With PBE+U, we obtain for monoclinic NaLi2NiF6 [No. 14] a largest on-site spin moment of 2.330 Bohr magnetons. With PBE+U, we obtain for rhombohedral Ag3Co3MnO8 [No. 166] a largest on-site spin moment of 3.160 Bohr magnetons.